{"formula": "(111)-oriented CoSi2 with a bare surface ending in the atomic planes Si, Co, Si", "case": "surface Si atom (bonded to 3 Co and 3 Si, and to Al of the adsorbate; level with the adsorbate-free surface's top heavy atom) beside intact adsorbed AlEt3, θ = 0.91 nm⁻²", "xc": "r2SCAN ΔSCF on r2SCAN+rVV10 geometries", "remark": "its lab check passed, but had no case like this; at best metastable, as a reacted form is lower", "core-level Si 2p3/2 binding energy (from the Fermi level, calibrated to one measured line) [eV]": 98.74, "core-level Si 2p3/2 binding-energy shift (relative to the substrate's own line) [eV]": -0.65, "initial-state part of the Si 2p3/2 shift (relative to the substrate's own line) [eV]": -0.44, "final-state (screening) part of the Si 2p3/2 shift (relative to the substrate's own line) [eV]": -0.21}
{"formula": "Si(100)-(2×1), with one H on each dimer atom", "case": "Si atom (in C4H12NSi; bonded to 2 H and N, and to Si of the surface) of the adsorbed product of the step Si-H* + SiH2(NEt2)2 → Si-SiH2(NEt2)* + HNEt2, coverage 0.85 per nm²", "xc": "HSE06 ΔSCF on r2SCAN+rVV10 geometries", "remark": "its lab check passed, but had no case like this; the product may have lower forms", "core-level Si 2p3/2 binding energy (from the vacuum level of the adsorbate-free surface, calibrated to one measured line) [eV]": 104.94, "core-level Si 2p3/2 binding-energy shift (relative to the substrate's own line) [eV]": 1.03}
{"formula": "pristine (010) facet of Pnma NiSi (smallest lattice constant b)", "case": "Si atom (bonded to 2 H and N, and to 2 Ni and Si of the surface) of intact adsorbed SiH3(NiPr2), θ = 0.89 nm⁻²", "xc": "r2SCAN ΔSCF on r2SCAN+rVV10 geometries", "remark": "its lab check passed, but had no case like this; the thin slab distorts; the surface is metastable, as it has a lower form", "core-level Si 2p3/2 binding energy (from the Fermi level, calibrated to one measured line) [eV]": 100.90, "core-level Si 2p3/2 binding-energy shift (relative to the substrate's own line) [eV]": 1.33, "initial-state part of the Si 2p3/2 shift (relative to the substrate's own line) [eV]": 0.63, "final-state (screening) part of the Si 2p3/2 shift (relative to the substrate's own line) [eV]": 0.70}
{"formula": "clean RuAl(110) surface", "case": "Si atom (in C4H12N2Si; bonded to 2 N, and to 2 Ru and Al of the surface) of reacted SiH2(NMe2)2 (split into C4H12N2Si (on Al and Ru) and 2 × H (on Ru)), θ = 1.00 nm⁻²", "xc": "r2SCAN ΔSCF on r2SCAN+rVV10 geometries", "remark": "its lab check passed, but had no case like this; other products may be lower", "core-level Si 2p3/2 binding energy (from the Fermi level, calibrated to one measured line) [eV]": 100.02}
{"formula": "amorphous SiO2 after drying, with 1.4 free OH/nm² and exposed, strained Si centers", "case": "surface Si atom (bonded to 3 O, and to I of the adsorbate; 1.6 Å below the adsorbate-free surface's top heavy atom) beside reacted HfI4 (inserted into a surface Si-O bond), θ = 0.69 nm⁻²", "xc": "PBEsol ΔSCF on r2SCAN+rVV10 geometries", "remark": "its lab check passed, but had no case like this; one small patch, and a learned potential made the glass; the surface is metastable, as it has a lower form; other products may be lower", "core-level Si 2p3/2 binding energy (from the vacuum level of the adsorbate-free surface, calibrated to one measured line) [eV]": 108.90, "core-level Si 2p3/2 binding-energy shift (relative to the substrate's own line) [eV]": 0.33}
{"formula": "clean β-Si3N4(0001) slab", "case": "surface Si atom (bonded to 3 N, and to Cl of the adsorbate; 0.3 Å below the adsorbate-free surface's top heavy atom) beside intact adsorbed HCl, θ = 0.67 nm⁻²", "xc": "HSE06 ΔSCF on r2SCAN+rVV10 geometries", "remark": "its lab check passed, but had no case like this; the surface is metastable, as it has a lower form; at best metastable, as a reacted form is lower", "core-level Si 2p3/2 binding energy (from the vacuum level of the adsorbate-free surface, calibrated to one measured line) [eV]": 107.41, "core-level Si 2p3/2 binding-energy shift (relative to the substrate's own line) [eV]": 0.60}
{"formula": "bare (001) surface of C54-TiSi2", "case": "surface Si atom (bonded to 3 Si and 4 Ti, and to Al of the adsorbate; 0.4 Å below the adsorbate-free surface's top heavy atom) beside intact adsorbed AlCl3, θ = 0.64 nm⁻²", "xc": "PBEsol ΔSCF on r2SCAN+rVV10 geometries", "remark": "its lab check passed, but had no case like this; the thin slab distorts; the surface is metastable, as it has a lower form; at best metastable, as a reacted form is lower; a bond of the surface opens", "core-level Si 2p3/2 binding energy (from the Fermi level, calibrated to one measured line) [eV]": 99.14, "core-level Si 2p3/2 binding-energy shift (relative to the substrate's own line) [eV]": -0.02}
{"formula": "Si0.5Ge0.5(100) passivated with OH on the Si end and H on the Ge end of every dimer, switching sides from one dimer to the next in the row", "case": "surface Si atom (bonded to O and 2 Ge, and to O of the adsorbate; 0.9 Å below the adsorbate-free surface's top heavy atom) beside reacted O2 (inserted into a surface Si-Si bond), θ = 0.82 nm⁻²", "xc": "PBEsol ΔSCF on r2SCAN+rVV10 geometries", "remark": "one random arrangement of the alloy; other products may be lower", "core-level Si 2p3/2 binding energy (from the vacuum level of the adsorbate-free surface, calibrated to one measured line) [eV]": 105.16, "core-level Si 2p3/2 binding-energy shift (relative to the substrate's own line) [eV]": 1.40}
{"formula": "bare amorphous InGaZnO4 substrate", "case": "Si atom (in H8NSi3; bonded to 3 H and N; Si-N 1.77 Å) of reacted trisilylamine (split into H8NSi3 (on O and Zn) and H (on Ga)), θ = 0.86 nm⁻²", "xc": "r2SCAN ΔSCF on r2SCAN+rVV10 geometries", "remark": "its lab check passed, but had no case like this; one small patch, and a learned potential made the glass; other products may be lower", "core-level Si 2p3/2 binding energy (from the vacuum level of the adsorbate-free surface, calibrated to one measured line) [eV]": 107.65}